DFT results

With r2SCAN+U, we obtain for BaWF5 (space group C2/c, no. 15) a nearest-neighbour bond length d(W–F) of 2.05 Å and a nearest-neighbour bond length d(Ba–F) of 2.53 Å.

With r2SCAN+rVV10, we obtain for C24H30Ho2O18P6 (space group P-1, no. 2) (remark: 4f levels left out) an E_above_hull of 85 meV per atom and a mass per unit volume of 2.30 g/cm^3.

Calculations on KUWO6 (space group Imma, no. 74) with HSE06 hybrid DFT yield a calculated smallest valence-to-conduction band separation at the same k-point of 2.53 eV.

With r2SCAN+rVV10, we obtain for SrCaBi (space group P4/nmm) a L* (CIELAB colour) of 63, a CIE a* of 6, a b* value of -10 and a metric chroma C*ab of 12.

With r2SCAN meta-GGA, we obtain for Ca3Cu9Ga2 (space group Immm, no. 71) a width of the hyperbolic region of 0.00 eV and an avg. Im ε_inter for λ from 800 to 2500 nm of 34.

Calculations on TiAgZn2 (space group P4/mmm, no. 123) with r2SCAN meta-GGA yield an elastic shear modulus of 48.8 GPa, an E-modulus of 128 GPa, a Poisson's coefficient ν of 0.31, a mass per unit volume of 7.68 g/cm^3, a K of 112 GPa and an elastic anisotropy (universal index) of 1.3.

With r2SCAN+U, we obtain for Sr4Fe3RuO12 (space group P4/mmm) a net magnetic moment μ of 0.51 μB/atom.

With r2SCAN meta-GGA, we obtain for AgTeSe2 (space group I4/mmm) a density of states at the Fermi level of 0.57 per eV per atom.

Calculations on Sc8PSe3S4 (space group R-3m, no. 166) with r2SCAN meta-GGA yield a Sc 3d orbital occupancy per atom of 2.0, an EF-referenced center of mass of the occupied Sc 3d partial DOS of -3.44 eV, a P 3p orbital occupancy per atom of 4.1, an EF-referenced center of mass of the occupied P 3p partial DOS of -3.72 eV, a Se 4p orbital occupancy per atom of 4.8 and an EF-referenced center of mass of the occupied Se 4p partial DOS of -4.92 eV.

With r2SCAN+rVV10, we obtain for Cs2ThAt6 (space group Fm-3m, no. 225) a nearest-neighbour bond length d(Th–At) of 3.15 Å and a nearest-neighbour bond length d(Cs–At) of 4.32 Å.

With r2SCAN+rVV10, we obtain for Er5C2Br9 (space group P2_1/c, no. 14) a NN C–C separation of 1.44 Å, a nearest-neighbour bond length d(Er–C) of 2.17 Å and a nearest-neighbour bond length d(Er–Br) of 2.68 Å.

Calculations on CaPtSi3 (space group I4mm) with r2SCAN meta-GGA yield a L* (CIELAB colour) of 74, a CIE a* of 7, a b* value of -2 and a metric chroma C*ab of 8.

Calculations on Sc4C2BiP (space group P-6m2) with r2SCAN meta-GGA yield a Sc-3d N(EF) per eV per Sc atom of 0.10, a C-2p N(EF) per eV per C atom of 0.034, a Bi-6s N(EF) per eV per Bi atom of 0.017, a Bi-6p N(EF) per eV per Bi atom of 0.32 and a P-3p N(EF) per eV per P atom of 0.39.

Calculations on Ti2SnO6 (space group P-31m) with r2SCAN meta-GGA yield a principal component of the electric field gradient at the titanium site of 1.35 ×10²¹ V/m², a Ti-site field-gradient asymmetry parameter of 0.00, a Ti NQCC (absolute value) of 8.05 MHz, a frequency of the uppermost Ti NQR line of 1.73 MHz, a principal component of the electric field gradient at the tin site of -0.77 ×10²¹ V/m² and a Sn-site field-gradient asymmetry parameter of 0.00.

Calculations on TaNi4Rh (space group F-43m, no. 216) with r2SCAN meta-GGA (remark: metallic, and in good metals electrons carry most of the heat) yield a B/G of 1.97, a compressional wave velocity of 5.96 km/s, a transverse acoustic velocity of 3.28 km/s, a vm of 3.66 km/s, a Debye characteristic temperature of 476 K and a minimum lattice thermal conductivity of 1.3 W/(m K).

Calculations on C6H16Cl2GeN8 (space group C2/c, no. 15) with r2SCAN+rVV10 yield a hole effective mass mh* at 6° from [100] of 15 m0 and an effective mass of holes at 6° to the ab-plane normal of 24 m0.

Calculations on potassium selenocyanate (KSeCN) (space group P2_1/c, no. 14) with r2SCAN+rVV10 yield a K 3p orbital occupancy per atom of 6.0, a band center ε_3p − E_VBM of occupied K states of -12.47 eV, a C 2p orbital occupancy per atom of 2.2, a band center ε_2p − E_VBM of occupied C states of -3.91 eV, a N 2p orbital occupancy per atom of 3.7 and a band center ε_2p − E_VBM of occupied N states of -3.43 eV.

With r2SCAN meta-GGA, we obtain for LaMg4Ga2 (space group Cmmm, no. 65) an ε2 at 3 eV excluding the intraband (Drude) term of 14 and an ε2 at 5 eV excluding the intraband (Drude) term of 4.2.

With r2SCAN meta-GGA, we obtain for La2Ag4Zn3In (space group P-4m2, no. 115) an ε1 at 633 nm of -8.7 and an ε2 at 633 nm of 12.

With r2SCAN meta-GGA, we obtain for Rb2NaCrH6 (space group Fm-3m) a formation energy of -0.29 eV atom⁻¹.

With r2SCAN meta-GGA, we obtain for BiCu2F8 (space group I422, no. 97) a N(EF) including spin-orbit coupling of 0.31 per eV per atom.

Calculations on Y6SnSb2Te3 (space group C2/m, no. 12) with r2SCAN+rVV10 yield a density of states at the Fermi level of 0.32 per eV per atom.

Calculations on strontium manganite (SrMnO3) (space group C2/c, no. 15) with r2SCAN+U yield a spacing between the uppermost valence band and the next one of like spin of 0.07 eV.

Calculations on CaNiCu2Ga4 (space group R-3m, no. 166) with r2SCAN meta-GGA yield a L* (CIELAB colour) of 76, a CIE a* of 6, a b* value of -1 and a metric chroma C*ab of 6.